CrP₄Zn₃ in Pca2₁, no. 29 by r2SCAN+rVV10 → net magnetization 0.00 μB per atom
Al₂Hf₂NbTi in P-4m2, no. 115 by r2SCAN meta-GGA (remark: the magnetic order is undecided) → largest atom-resolved magnetic moment 0.38 Bohr magnetons, Js 0.00 T, absolute value of the spin polarization at EF 0.00 %, energy of the lowest non-ferromagnetic order relative to the ferromagnetic state -4 meV per magnetic atom
Ge₂W₃ in Pmma, no. 51 by the learned potential PET-MAD, at its own relaxed structure and not DFT's → equilibrium volume predicted by a machine-learned interatomic potential 19.04 Å3/atom, E_f (MLIP energies, MLIP-relaxed geometries) 0.105 eV per atom, ML-potential decomposition energy (negative if stable, all structures relaxed with the same potential) 105 meV atom⁻¹
CuNi₄Pd₅ in P4/mmm, no. 123 by DFT-LDA → shear modulus 78 GPa, E-modulus 209 GPa
CuP₂PdV in Pnma, no. 62 by r2SCAN+rVV10 → theoretical density 6.82 g cm⁻³, E_hull (compound itself excluded from the hull) 171 meV atom⁻¹, cohesive energy 4.52 eV per atom, density of states at the Fermi level 0.27 per eV per atom
Sr2Ag2BiAs in Pmmn by r2SCAN+rVV10 → net magnetization 0.00 μB per atom
MnRu2Se5 in Cmc21 by r2SCAN+rVV10 → mean atomic volume 18.0 Å3/atom
BO₆TaTi in P-42₁m, no. 113 by r2SCAN meta-GGA → calculated band gap 2.20 eV
HfN₃Ta(0 0 1) slab in Pnma, no. 62 by r2SCAN meta-GGA → surface energy γ 1.78 J/m2
AuC₄Rh₅ in P3, no. 143 by r2SCAN meta-GGA (remark: the magnetic order is undecided) → largest atom-resolved magnetic moment 0.85 Bohr magnetons, Js 0.04 T, absolute value of the spin polarization at EF 0.00 %
CuLiTe in F-43m, no. 216 by HSE06 hybrid DFT → calculated direct band gap 2.24 eV, bandgap calculated with spin–orbit coupling (SOC) 2.02 eV
B₆O in R-3m, no. 166 by DFT (PBEsol) → calculated band gap 1.84 eV